DFT results

Cd1 Se2 Sn1 Te2 Zn2 (space group Cmm2) / r²SCAN / formation energy from the elements: -0.47 eV atom⁻¹
gallium aluminum selenide Ga5Al3Se8 (space group P3m1), +2% biaxial strain in the (0001) plane, other dimensions held / PBE+D3(BJ) / reciprocal of the direction-averaged inverse hole effective mass: 0.278 mₑ / E_strain: 6.887 meV atom⁻¹ / average of the two in-plane principal stresses (tension taken as positive): 2.159 GPa
δ-ZrH2 (space group Fm-3m) / PBE / ρ: 5.614 g/cm^3 / average nearest-neighbour interatomic distance: 2.077 Å / a: 4.796 Å / mean distance d_avg of the 8 nearest atoms from the Zr site: 2.077 Å; vs experiment: ZrH2 (I4/mmm): density 5.61 g/cm³ (298 K)
Mg6ZnS7 (space group R-3m) / PBEsol+D3(BJ) / reciprocal of the direction-averaged inverse hole effective mass: 0.894 mₑ
hafnium zirconium oxide HfZrO4 (space group R-3m) / r2SCANh / computed band gap Eg: 4.86 eV
tetragonal scheelite NaO4I, -3% biaxial strain in the (001) plane / optB88-vdW / E_strain: 6.763 meV atom⁻¹ / average of the two in-plane principal stresses (tension taken as positive): -2.491 GPa
D023 HfAl3 (space group I4/mmm), at 5 GPa / r²SCAN / a: 3.922 Å / unit-cell edge length c: 16.81 Å / ρ: 6.662 g/cm^3 / average nearest-neighbour interatomic distance: 2.774 Å / minimum first-shell distance around Hf: 2.775 Å / distance from Hf to its farthest first-shell neighbor: 2.942 Å; vs experiment: HfAl3 (I4/mmm) at ambient pressure: density 6.31 g/cm³ (X-ray); HfAl3 (ZrAl3 type (DO23), I4/mmm) at ambient pressure: a = 3.98 Å (slightly Al-rich)
AlB2-type HfB2 (space group P6/mmm) / vdW-DF-cx (remark: without LO-TO splitting) / ω_max(Γ): 818 cm-1